dielectric-dependent range-separated hybrid r2SCAN gives Te on Mo's site in free-standing monolayer 2H-MoTe2 (remark: such values missed their lab check) an ε(+2/+1) − E<sub>v</sub> of -0.19 eV, an E<sub>c</sub> − ε(+2/+1) of 2.09 eV, an ε(+2/+1) − E<sub>vac</sub> of -5.59 eV, an ε(+1/0) − E<sub>v</sub> of 0.41 eV, an E<sub>c</sub> − ε(+1/0) of 1.49 eV and an ε(+1/0) − E<sub>vac</sub> of -4.99 eV.
HSE06 gives a C-for-Hf substitution (CHf) in HZO (HfZrO<sub>4</sub>) [P2<sub>1</sub>] (an ordered alloy) (remark: the carriers may be the host's own; a charge may not be stable; the host's gap may be too narrow) an ε(+2/0) − E<sub>v</sub> of 0.96 eV and an E<sub>c</sub> − ε(+2/0) of 4.79 eV.
r2SCAN+rVV10 with HSE06 band edges gives a Cr interstitial (Cr<sub>i</sub>) in In<sub>3</sub>AlAs<sub>4</sub> [P-43m] (an ordered alloy) (remark: a lower state may be missing; spin-orbit coupling matters here, and is left out; less sure for a partly filled d or f shell; a charge may not be stable) an ε(+2/+1) − E<sub>v</sub> of 0.13 eV and an E<sub>c</sub> − ε(+2/+1) of 0.91 eV.
r2SCAN gives the N_O defect in a-In-Ga-O (In/Ga = 1/5) (at an O site originally bonded to Ga at 1.85 Å, Ga at 1.86 Å, In at 2.18 Å) (remark: a learned potential made the glass; not checked against measurements, and a related check on crystals missed; one site in one model) an ε(+1/-1) − E<sub>v</sub> of 1.25 eV.
r2SCAN with HSE06 band edges predicts that Hf on Mg's site in MgO [Fm-3m] (remark: spin-orbit coupling matters here, and is left out; less sure for a partly filled d or f shell; the host's gap may be too narrow) has an ε(+2/+1) − E<sub>v</sub> of 5.66 eV, an E<sub>c</sub> − ε(+2/+1) of 0.88 eV, an ε(+1/0) − E<sub>v</sub> of 6.39 eV and an E<sub>c</sub> − ε(+1/0) of 0.15 eV.
HISS gives an oxygen divacancy (VO–VO) in beta-gallium(III) oxide [C2/m] (on the O site with 3 Ga neighbours at a mean 1.91 Å and the O site with 3 Ga neighbours at a mean 1.87 Å, net spin 0 μB at charge +2 and 1 μB at charge +1) (remark: one charge is never the lowest (negative U); this method missed its lab check) an ε(+2/+1) − E<sub>v</sub> of 4.21 eV and an E<sub>c</sub> − ε(+2/+1) of 1.18 eV.
DD-RSH-CAM predicts that an As-for-Ce substitution (AsCe) in ceria (cerium dioxide) [Fm-3m] (remark: r2SCAN misplaces the host's 4f levels; this method missed its lab check) has an ε(+1/0) − E<sub>v</sub> of 3.41 eV and an E<sub>c</sub> − ε(+1/0) of 1.73 eV.
DD-r2SCAN gives a Sn-for-Hf substitution (SnHf) in monoclinic hafnia [P2<sub>1</sub>/c] (net spin 1 μB at charge +1 and 0 μB at charge 0) (remark: the host itself traps this carrier about as well) an ε(+1/0) − E<sub>v</sub> of 0.65 eV and an E<sub>c</sub> − ε(+1/0) of 5.93 eV.
r2SCAN with HSE06 band edges gives an Ar interstitial (Ar<sub>i</sub>) in polar orthorhombic zirconium dioxide (remark: the carriers may be the host's own; a lower state may be missing; a charge may not be stable; the host's gap may be too narrow; the carriers probably lie mostly on the host's atoms) an ε(0/-1) − E<sub>v</sub> of 4.56 eV, an E<sub>c</sub> − ε(0/-1) of 0.94 eV, an ε(-1/-2) − E<sub>v</sub> of 4.79 eV and an E<sub>c</sub> − ε(-1/-2) of 0.71 eV.
r2SCAN with HSE06 band edges predicts that a Hf-for-Be substitution (HfBe) in wurtzite beryllium oxide [P6<sub>3</sub>mc] (remark: spin-orbit coupling matters here, and is left out; less sure for a partly filled d or f shell; an unsure finite-size correction; the host's gap may be too narrow) has an ε(+2/+1) − E<sub>v</sub> of 5.84 eV, an E<sub>c</sub> − ε(+2/+1) of 3.72 eV, an ε(-1/-3) − E<sub>v</sub> of 8.46 eV, an E<sub>c</sub> − ε(-1/-3) of 1.11 eV, an ε(-3/-4) − E<sub>v</sub> of 8.73 eV and an E<sub>c</sub> − ε(-3/-4) of 0.83 eV.
G₀W₀@r2SCAN + r2SCAN relaxation energies gives substitutional Pd (PdC) in carbon (C) [Fd-3m] (remark: less sure for a partly filled d or f shell; the host's gap may be too narrow; a doubtful quasiparticle; not converged with the cell's size; not checked against measurements) an ε(+1/0) − E<sub>v</sub> of 2.70 eV.
DD-RSH-CAM gives a Cr-for-Nb substitution (CrNb) in trigonal lithium niobate (remark: less sure for a partly filled d or f shell; a charge may not be stable; this method missed its lab check) an ε(+1/0) − E<sub>v</sub> of 1.67 eV, an E<sub>c</sub> − ε(+1/0) of 4.62 eV, an ε(0/-1) − E<sub>v</sub> of 1.86 eV, an E<sub>c</sub> − ε(0/-1) of 4.43 eV, an ε(-1/-2) − E<sub>v</sub> of 2.17 eV and an E<sub>c</sub> − ε(-1/-2) of 4.12 eV.
r2SCAN+rVV10 with spin–orbit coupling gives interstitial N inside the layer in free-standing monolayer ZrNCl (β) (remark: one charge is never the lowest in HSE06 (negative U); such values missed their lab check) an ε(+1/0) − E<sub>v</sub> of 0.86 eV, an E<sub>c</sub> − ε(+1/0) of 1.34 eV, an ε(+1/0) − E<sub>vac</sub> of -6.09 eV, an ε(0/-1) − E<sub>v</sub> of 1.07 eV, an E<sub>c</sub> − ε(0/-1) of 1.12 eV and an ε(0/-1) − E<sub>vac</sub> of -5.88 eV.
r2SCAN gives a H–B defect pair (H<sub>i</sub>–B<sub>Al</sub>) in wurtzite aluminum nitride [P6<sub>3</sub>mc] (in its lowest form at each charge) (remark: not checked against measurements) an ε(+1/-1) − E<sub>v</sub> of 3.33 eV, a rate of change with pressure of E<sub>T</sub> − E<sub>V</sub> for the (+1/-1) level of 4 meV/GPa and a pressure coefficient of the energy separation from the (+1/-1) level up to the CBM of 38 meV/GPa.
DD-RSH-CAM predicts that a Ga-for-C substitution (GaC) in 4H-silicon carbide [P6<sub>3</sub>mc] (on the 2b site with 4 Si neighbours at a mean 1.88 Å) (remark: a charge may not be stable; this method missed its lab check) has an ε(+3/+2) − E<sub>v</sub> of 0.16 eV and an E<sub>c</sub> − ε(+3/+2) of 3.18 eV.
DD-RSH-CAM gives a H interstitial (H<sub>i</sub>) in tetragonal perovskite BTO (remark: the perfect host is probably unstable at 0 K; a lower state may be missing; this method missed its lab check) an ε(+1/0) − E<sub>v</sub> of 3.65 eV and an E<sub>c</sub> − ε(+1/0) of 0.70 eV.